DFT results

formula  system  method  remark  In 1s binding energy shift in the initial-state approximation, relative to the In mean in the pristine film [eV]  initial-state In 1s core-level binding energy shift relative to the same atom in the defect-free structure [eV]
amorphous oxide with a metal composition of In:Ga:Zn = 3:1:1  In atom (bonded to 5 O; to 6 O without the defect; 2.50 Å from the defect) at an O vacancy holding one H (charge +1; as H on metal; the missing O was bonded to 3 In and 1 Ga; nearest metals Ga at 2.0 Å, In at 2.3 Å, In at 2.4 Å, In at 2.5 Å and In at 2.9 Å)  r2SCAN  not checked against measurements; a learned potential made the glass; without the cell's charged background, about 0.2 eV higher per unit of positive charge; with the core hole its sign may differ  0.49  0.31